Simulation summary

Crystal	Symmetry	System	Method	Longest distance from P to its first shell of neighbours [Å]	Mean transverse strain [%]
Zr7P4O8	P-1	+1% uniaxial strain along [010]	r²SCAN	2.739	-0.304
MnPS3	C2/m	-3% uniaxial strain along [100]	rev-vdW-DF2	2.214	0.656